Simulation summary

compound	symmetry	case	functional	result
CsPO2H2(001) slab	Pnma, No. 62	11.9 Å thick film	r2SCAN	ionization potential 5.7 eV
C-type lutetium pyrosilicate	-	tantalum substituting for lutetium (Ta_Lu), site fraction 1/6	r2SCAN+D3(BJ)	substitution energy 5.8 eV
Ba4GeTeIBr	P2/m	-	SevenNet-l3i5 (machine-learned potential)	volume 44 Å³ per atom
Co3Cu4	R-3m, No. 166	nickel substituting for copper (Ni_Cu) (next to 6 Co and 6 Cu), x_Ni = 25%	PBEsol+DMFT	largest lasting moment of a d shell in the paramagnet 1.010 μB; largest instantaneous moment of a d shell 1.672 μB
ordered MnAl0.5Ga2.5	C222, No. 21	-	r2SCAN	energy of formation -0.1 eV per atom
InAl7P2As6	Pm, No. 6	neutral interstitial arsenic (As_i), 32-atom host supercell	HSE06	calculated widest gap near the Fermi level 0.577 eV; calculated gap between filled and empty levels 0.000 eV
ordered CdS0.4Se0.6(100) slab	Imm2, No. 44	4.2 Å thick film	BEEF-vdW	electron affinity 4.1 eV
titanium orthosilicate	F-43m, No. 216	neutral interstitial hydrogen (H_i), 24-atom supercell, referenced to the pure elements	PBEsol	defect formation energy 2.3 eV